First-principles data

β-ZrF<sub>4</sub>(100) slab, reaction Zr* + 4 F* + 3 CH3COOH(g) → Zr vacancy + ZrF(CH3COO)3(g) + 3 HF(g) at a top Zr atom (originally bonded to 6 F), 1.54 nm² slab cell / ωB97M-V//r2SCAN+rVV10 (remark: r2SCAN+rVV10 missed its lab check on which materials etch) / overall reaction energy per atom removed: 3.66 eV
ZrF<sub>4</sub> in the amorphous phase, reaction Zr* + 4 F* + 4 SiBr4(g) → Zr vacancy + ZrBr4(g) + 4 SiFBr3(g) at a top Zr atom (originally bonded to 6 F), 1.39 nm² slab cell / r2SCAN+rVV10 (remark: this method missed its lab check on which materials etch; one site of one small amorphous model) / overall reaction energy per atom removed: 1.47 eV